| compound | symmetry | method | remark | calculated bandgap energy [eV] |
|---|---|---|---|---|
| orthorhombic lutetium hafnium zirconium nitride (LuHf2ZrN5) | Cmcm, No. 63 | r2SCAN | - | 0.6 |
| tetragonal lithium silver oxide (LiAgO) | I4/mmm, No. 139 | G0W0 with spin-orbit coupling | - | 2.6 |
| rhombohedral strontium calcium hafnium oxide (SrCaHf2O6) | R-3, No. 148 | HSE06 | - | 6.4 |
| monoclinic As6CsGeNaSi5 | P2_1/m, No. 11 | DD-r2SCANH with spin-orbit coupling | - | 2.2 |
| tetragonal As2Ba4Se | I-42d, No. 122 | r2SCANh | - | 2.0 |
| AgZnGaS3 | Cm | HSE06 | - | 2.0 |
| LiPrSiO4 | I-4 | HSE06 | 4f levels left out | 6.5 |
| tetragonal Ni2Zn3 intermetallic | I4/mmm, No. 139 | r2SCAN | - | 0.0 |